DFT results

* tantalum tungsten carbide TaWC₂ (P4/mmm), +1.2% (001) biaxial strain: SevenNet-l3i5 (machine-learned potential) volume 11 Å³ per atom
* LaAu₃GeAl (P2/m): GGA-PBE energy of formation -0.6 eV per atom